| Crystal | Space group | Case | measured | Theory | Remark | Result |
|---|---|---|---|---|---|---|
| (100)-oriented MgNiPt2 surface | I4/mmm, #139 | 3.9 Å film | - | r2SCAN | - | mean NN distance 2.518 Å; height difference between the highest and lowest nuclei in the film 2.751 Å; minimum interatomic distance 2.475 Å |
| NiPS | Pca2_1, #29 | - | - | PBEsol | without LO-TO splitting | highest phonon wavenumber at q = 0 (without LO–TO splitting) 410 1/cm |
| Al6FeGa2 | - | film, in (10-10) orientation,, about 12 Å thick (on the ordered crystal's own axes) | - | PBEsol | - | density of states within about 0.2 eV of the Fermi energy 0.399 states/eV per atom; spin polarisation of the electronic states near the Fermi level 1.63 %; maximum site-projected spin moment 0.603 μ_B |
| Co4Ir3 | R3m, #160 | Ru_Co (site 3 of 4), 25% Ru | - | optB88-vdW | - | density of states within about 0.4 eV of the Fermi energy 1.246 states/eV per atom; spin polarisation of the electronic states near the Fermi level -18.41 %; total spin moment ms of the cell 4.419 μ_B; maximum site-projected spin moment 1.519 μ_B |
| orthorhombic cobalt diselenide | Pnnm, #58 | - | - | r2SCAN | - | unit cell dimension a 4.882 Å; unit-cell parameter b 5.793 Å; cell length c 3.606 Å |
| (010)-oriented AgInSe3Sn surface | Cmcm, #63 | 13.4 Å film | - | HISS | doubtful: it includes the strain energy of another functional's geometry | E_surf 0.09 J/m^2 |
| PSeTi | - | film, in (001) orientation,, about 12 Å thick (on the ordered crystal's own axes), with S for the outermost Se | - | HSE06 | - | theoretical VBM–CBM gap 0.00 eV |
| S5Se3Zn8 | R3m, #160 | - | - | r2SCAN | - | unit cell dimension a 3.883 Å; cell length c 76.23 Å |
| Y4AuAsSe2 | P2/m | - | - | HSE12s | - | density of states within about 0.4 eV of the Fermi energy 0.472 states/eV per atom |
| CGe3Si3Sn | Pmm2, #25 | N_C, 1 in 4 | - | LDA | - | density of states within about 0.4 eV of the Fermi energy 0.166 states/eV per atom |
| InGa2AlAs4 | I-4 | neutral Al-on-In antisite, 32-atom cell | - | DSH | - | theoretical largest Eg near the Fermi energy 1.689 eV; theoretical highest occupied to lowest unoccupied eigenvalue gap 1.689 eV |
| P2Ru2Sr | I4/mmm, #139 | Ru_P×, 25-atom cell, from the pure elements | - | r²SCAN-L | doubtful: it includes the strain energy of another functional's geometry | formation energy 3.93 eV |
| Cl2INa | R-3m, #166 | v_Na×, 28-atom cell | - | HSE06 | - | theoretical largest Eg near the Fermi energy 2.598 eV; theoretical highest occupied to lowest unoccupied eigenvalue gap 0.000 eV |
| pyrite-type tin dioxide | - | W_Sn, 1 in 8 | undoped SnO2 (P42/mnm): band gap 3.5 eV (approximate) | DD-r²SCANH | doubtful: the moment doesn't fit the electron count, so bands are partly filled on this k-mesh | theoretical largest Eg near the Fermi energy 2.122 eV; theoretical highest occupied to lowest unoccupied eigenvalue gap 0.000 eV; total spin moment ms of the cell 1.75 μ_B; maximum site-projected spin moment 1.340 μ_B |
| S2Sc4Zn | P2_1/m, #11 | Cl_S, 1 in 8 | - | SG4 | - | density of states within about 0.4 eV of the Fermi energy 0.688 states/eV per atom |
| Ga4S3Se | C2/m, #12 | - | - | rVV10 | - | E_f -0.70 eV per atom |